| Compound | Space group | Functional | Remark | Enthalpy of formation [eV per atom] |
|---|---|---|---|---|
| Zn3Ca2Sr | No. 123 | r2SCAN | - | -0.20 |
| Sn2NbS6 | No. 148 | r2SCAN | doubtful: it includes the strain energy of another functional's geometry | -0.68 |
| scandium tantalate | No. 4 | SevenNet-0 (machine-learned potential) | - | -3.20 |
| InZnCsCl6 | No. 149 | LDA | doubtful: it includes the strain energy of another functional's geometry | -1.51 |